* orthorhombic RhMo2 (No. 67): GAM density of states within about 0.2 eV of the Fermi level 0.840 states/eV per atom
* trigonal AsSeCl (No. 156): HSE06+D3 (remark: without LO-TO splitting) top optical phonon 290 cm-1
* WHf2S5Te (P3m1): HSE06+D3(BJ) density of states within about 0.2 eV of the Fermi level 0.296 states/eV per atom
* Cd6S5Se (P-3m1): DFT-HSE06 (remark: without LO-TO splitting) top optical phonon 273 cm-1
* monoclinic Al3PAsSb (No. 8), [010], [001] shear strain component = +2.25%: r2SCAN+SOC calculated band gap 0.88 eV
* dolomite-type MgSrC2O6: MACE-MPA-0 (machine-learned potential) (remark: without LO-TO splitting) top optical phonon 1393 cm-1
* Cd3PI3 (Pm): DFT-r2SCAN volume 36.7 Å³/atom
* rhombohedral In2Al5As5Bi2 (No. 160): PET-MAD-S 1.6 (machine-learned potential) (remark: without LO-TO splitting) top optical phonon 376 cm-1
* tetragonal Be2GeSiP4 (No. 82): DFT-r2SCAN energy of formation -0.40 eV/atom
* Li2O (Pnma), +0.5% uniaxial strain along [010]: rigid-ion Morse (force field) energy relative to the unstrained cell 0.079 meV/atom, uniaxial stress, positive in tension 0.649 GPa
* monoclinic Cd2ZnMgS2Se2 (No. 6): SevenNet-0+D3(BJ) (machine-learned potential) shear modulus (Hill average) 15.36 GPa, Young's modulus (Hill average) 42.24 GPa, highest zone-centre vibration of the computed cell 330.1 cm⁻¹, energy of mixing from MgCd3S2Se2 and MgZn3S2Se2 in the Pm structure 10.29 meV/atom, Poisson's ratio (Hill average) 0.375, longitudinal speed of sound in a polycrystal 4.119 km/s
* orthorhombic Ca2PF (No. 59), +3% (001) biaxial strain: DFT-PBEsol energy relative to the unstrained cell 11.89 meV/atom, mean in-plane stress, positive in tension 2.899 GPa